Simulation summary

zincblende GaP, Mn on the Ga site (MnGa), charge 0, spin 2, about C3v symmetry, nucleus: Ga with 4 P at 2.33 to 2.36 Å, 3.9 Å from the atom with the most spin, mean of 6 alike by r²SCAN on HSE06 geometries (remark: the isotropic part lacks core polarization; in a test radical the isotropic part was over 25% off the all-electron value) => isotropic hyperfine parameter a(⁶⁹Ga) 18.9 MHz, dipolar hyperfine coupling T(⁶⁹Ga) (A∥ = A_iso + 2T) 1.03 MHz